Simulation summary

At the DD-PBE0 on HSE06 geometries level, Cd on Si's site in diamond cubic Si (Fd-3m) (charge +1, spin 3/2, about Td symmetry, nucleus: Si with 4 Si at 2.35 Å, 7.72 Å from the atom with the most spin, mean of 12 alike) shows a spin-up minus spin-down electron count in the atom's Voronoi cell of 0.016 electrons.